Simulation summary

Task: estimate the r²SCAN result for Ti3N4 (Pm-3m).
Answer: formation energy from the elements -1.4 eV atom⁻¹